Simulation summary

| compound | space group | theory | remark | electron effective mass [electron masses] |
|---|---|---|---|---|
| BiAuKCs | Ama2, #40 | hybrid DFT (HSE06) | - | 0.22 |
| CaSrO4 | P2/c, #13 | MS2 | - | 1.06 |
| Sr2BaAs2 | P-3m1, #164 | GLLB-SC | - | 0.73 |
| ScCsO2 | P4/nmm, #129 | DFT (r2SCAN) | - | 1.06 |
| CaSr3S3O | P4/mmm, #123 | rSCAN | - | 0.44 |
| SnSc2Se3S | Cm, #8 | DFT (r2SCAN) | - | 0.40 |
| PdBaO3 | P6_322, #182 | SG4 | doubtful | 1.91 |
| Cd2Si2BiAs3 | C2, #5 | hybrid DFT (HSE06) | - | 0.05 |
| HgZn2PI3 | Pm, #6 | DFT-PBEsol | - | 0.18 |
| Al5P4Sb | Imm2, #44 | DFT (r2SCAN) | - | 0.33 |
| RhInBr6 | C2 | rVV10 | - | 1.56 |
| Ga4HgAs4S | R3m, #160 | HISS | - | 0.08 |